Calculated properties

[r2SCAN-D4/SMD//B3LYP-D4] Ge–Ge bond scission by HF2⁻ in water for the germanium model cluster GeH2F–GeH3, 3 additional explicit waters, etchant concentration 1 mol/L, direct mechanism with no adduct formation, alternative to the lowest-energy path located (remark: this method missed its lab check; ωB97M-V's barriers for Ge and SiGe are far above those from measured etch rates): Gibbs free energy barrier at 25 °C (largest rise from the reactants or any preceding minimum) = 128.2 kJ/mol
[ωB97M-V/C-PCM//B3LYP-D4] the aqueous cleavage of the Ge-N bond of Ge(OH)3-NH2 (a cluster model of the oxidised surface of a nitride of Ge) by OH⁻, 3 further explicit waters, etchant at 1 mol/L, associative path (remark: this method missed its lab check): Gibbs free energy barrier at 25 °C (largest rise from the reactants or any preceding minimum) = 24.8 kJ/mol, log10 of the per-bond transition state theory rate in s⁻¹ at 25 °C in 1 M etchant = 8.4
[LC-ωPBE-D3(BJ)/SMD//B3LYP-D4] aqueous cleavage of the Si-P bond of SiH2(OH)-PH2 (a cluster model of phosphorus-doped silicon) by HF, plus 3 explicit H2O, etchant conc. 1 M, proceeding associatively on a path other than the lowest found (remark: this method missed its lab check): Gibbs free energy barrier at 25 °C (largest rise from the reactants or any preceding minimum) = 60.1 kJ/mol
[PBE0-D3(BJ)/SMD//B3LYP-D4] the aqueous cleavage of the Si-N bond of Si(NH2)3-NH2 (a cluster model of silicon nitride) by water, 3 further explicit waters, in pure water, associative path (remark: this method missed its lab check; ωB97M-V's Si-N barriers are far below those from measured etch rates): Gibbs free energy barrier at 25 °C (largest rise from the reactants or any preceding minimum) = 69.7 kJ/mol, log10(k_Eyring/s⁻¹) per bond at 25 °C in pure water = 0.6
[r2SCAN-D4/SMD//B3LYP-D4] splitting of the SiF-Si bond by HF2⁻ beneath the dimer of a water-solvated nine-atom Si(100) cage with dangling bonds saturated by hydrogen, plus 3 explicit H2O, etchant conc. 1 M, proceeding associatively on a path other than the lowest found (remark: this method missed its lab check; rough, as a constrained structure stands in for a saddle): Gibbs free energy barrier at 25 °C (largest rise from the reactants or any preceding minimum) = 60.9 kJ/mol
[ωB97M-V/C-PCM//B3LYP-D4] the aqueous cleavage of the Si-Ge bond of SiH2(GeH3)-GeH3 (a cluster model of SiGe) by HF with H3O⁺, 3 further explicit waters, etchant at 1 mol/L, its parts already together, direct path with no adduct (remark: this method missed its lab check; ωB97M-V's barriers for Ge and SiGe are far above those from measured etch rates): Gibbs free energy barrier at 25 °C (largest rise from the reactants or any preceding minimum) = 157.1 kJ/mol, log10 of the pseudo-first-order Eyring rate constant per bond in s⁻¹ at 25 °C and 1 mol/L preassociated etchant = -14.7
[r2SCAN-D4/SMD//B3LYP-D4] breaking of the In-N bond in a cluster model of InN, In(OH)F(H2O)-NHIn(OH)2(H2O), on reaction with HF2⁻ in the aqueous phase, 3 addl. explicit H2O, 1 M etchant, alt. path (not lowest found), ligand association at the metal first (remark: this method missed its lab check; the metal has fewer neighbors than in many solids, so may react far more easily than its film; the metal may hold too few waters; ωB97M-V's barriers on metals are below measured ones; forms with a further bridge, which can be much lower, were left out): Gibbs free energy barrier at 25 °C (largest rise from the reactants or any preceding minimum) = 73.9 kJ/mol
[LC-ωPBE-D3(BJ)/SMD//B3LYP-D4] aqueous cleavage of the Si-O bond of Si(OSiH3)2(OH)-OSiH3 (a cluster model of SiO2) by water (helped by acetic acid), plus 3 explicit H2O, etchant conc. 1 M, proceeding associatively (remark: this method missed its lab check): Gibbs free energy barrier at 25 °C (largest rise from the reactants or any preceding minimum) = 81.1 kJ/mol, log10 of the per-bond transition state theory rate in s⁻¹ at 25 °C in 1 M etchant = -1.4
[ωB97M-V/C-PCM//B3LYP-D4] wet-etch step in which OH⁻(aq) breaks the Si-Si bond of SiH(GeH3)(SiH3)-SiH3 (cluster model of SiGe), plus 3 explicit H2O, etchant conc. 1 M, proceeding associatively (remark: this method missed its lab check): Gibbs free energy barrier at 25 °C (largest rise from the reactants or any preceding minimum) = 51.0 kJ/mol, log10 of the per-bond transition state theory rate in s⁻¹ at 25 °C in 1 M etchant = 3.9
[ωB97M-V/SMD//B3LYP-D4] aqueous cleavage of the Si-Si bond of Si(OSiH3)(SiH3)(OH)-SiH3 (a cluster model of silicon with oxygen) by HF, plus 3 explicit H2O, etchant conc. 1 M, proceeding associatively on a path other than the lowest found (remark: this method missed its lab check): Gibbs free energy barrier at 25 °C (largest rise from the reactants or any preceding minimum) = 72.9 kJ/mol
[r2SCAN-D4/SMD//B3LYP-D4] aqueous reaction Zn(OH)(H2O)2-OIn(OH)2(H2O) + HF (Zn-O scission, cluster model of In, Ga, Zn or Sn oxide, e.g. IGZO, ITO), 3 additional explicit water molecules, 1 M etchant, pathway in which the metal first binds the incoming group (remark: this method missed its lab check; the metal has fewer neighbors than in many solids, so may react far more easily than its film; the metal may hold too few waters; ωB97M-V's barriers on metals are below measured ones; forms with a further bridge, which can be much lower, were left out): Gibbs free energy barrier at 25 °C (largest rise from the reactants or any preceding minimum) = 34.6 kJ/mol, log10 of the per-bond transition state theory rate in s⁻¹ at 25 °C in 1 M etchant = 6.7
[ωB97M-V/SMD//B3LYP-D4] aqueous oxidation of the Si-H bond of Si(OSiH3)(SiH3)2-H (a cluster model of silicon's native oxide) by HO2⁻, microsolvated by 3 additional H2O, c(etchant) = 1 mol/L, oxidation in multiple steps (remark: this method missed its lab check; probably too high, as this functional overestimates saddles with a long O-O bond): Gibbs free energy barrier at 25 °C (largest rise from the reactants or any preceding minimum) = 61.5 kJ/mol, log10 of the per-bond transition state theory rate in s⁻¹ at 25 °C in 1 M etchant = 2.0, log10 of the dilute-limit bimolecular TST rate constant per bond in M⁻¹ s⁻¹ at 25 °C = 3.2
[PBE0-D3(BJ)/SMD//B3LYP-D4] aqueous cleavage of the Si-O bond of Si(OH)3-OSO2OH (a cluster model of SiO2 in sulfuric acid) by H3PO4, plus 3 explicit H2O, etchant conc. 1 M, proceeding associatively (remark: this method missed its lab check): Gibbs free energy barrier at 25 °C (largest rise from the reactants or any preceding minimum) = 43.1 kJ/mol, log10 of the per-bond transition state theory rate in s⁻¹ at 25 °C in 1 M etchant = 5.2
[ωB97M-V/C-PCM//B3LYP-D4] aqueous cleavage of the Si-O bond of Si(CH3)2(OSi(CH3)3)-OSi(CH3)3 by OH⁻, plus 3 explicit H2O, etchant conc. 1 M, proceeding associatively (remark: this method missed its lab check): Gibbs free energy barrier at 25 °C (largest rise from the reactants or any preceding minimum) = 89.0 kJ/mol, log10 of the per-bond transition state theory rate in s⁻¹ at 25 °C in 1 M etchant = -2.8
[r2SCAN-D4/SMD//B3LYP-D4] the aqueous cleavage of the Si-Si bond of SiHF-Si on an edge of a ten-atom cage cut from silicon and capped with H, as on a (100) face (a cluster model of silicon) by HF2⁻, 3 further explicit waters, etchant at 1 mol/L, associative path (remark: this method missed its lab check; B3LYP-D4 and ωB97M-V disagree, so the saddle may be misplaced): Gibbs free energy barrier at 25 °C (largest rise from the reactants or any preceding minimum) = 60.3 kJ/mol, log10 of the per-bond transition state theory rate in s⁻¹ at 25 °C in 1 M etchant = 2.2
[PBE0-D3(BJ)/SMD//B3LYP-D4] the aqueous cleavage of the Si-N bond of Si(NHSiH3)2(OH)-NHSiH3 (a cluster model of silicon nitride) by HF2⁻, 3 further explicit waters, etchant at 1 mol/L, associative path (remark: this method missed its lab check; ωB97M-V's Si-N barriers are far below those from measured etch rates): Gibbs free energy barrier at 25 °C (largest rise from the reactants or any preceding minimum) = 59.3 kJ/mol, log10 of the per-bond transition state theory rate in s⁻¹ at 25 °C in 1 M etchant = 2.4